First-principles data

Calculations on Hf2WAl2Ga intermetallic (space group C2/m, monoclinic) with DFT-LDA (remark: doubtful: it includes the strain energy of another functional's geometry) yield a mixing enthalpy with respect to R-3m Hf2WAl3 and R-3m Hf2WGa3 of -6.657 meV atom⁻¹.